Crystal; Symmetry; System; Functional; Mean separation ⟨d⟩ between iodine and its 18 closest neighbors [Å]; Mean separation ⟨d⟩ between bromine and its 18 closest neighbors [Å]
Ba2F2IBr; P21/m; 2 + 2 superlattice; DFT (PBE); 3.978; 3.932